Computed values

the second transition state in the aqueous cleavage of the In-As bond of In(OH)2(H2O)-AsH2 (a cluster model of InAs) by HF, 4 further explicit waters, etchant at 1 mol/L, a path on which the metal first binds the new group; at this point: 3 H transfers by ωB97M-V/SMD//B3LYP-D4 → Wiberg bond order (WBO) of the indium–arsenic bond to the leaving group 0.73, charge of the central In in Knizia's intrinsic atomic orbital scheme 1.41 e, IAO atomic charge on the departing As atom 0.04 e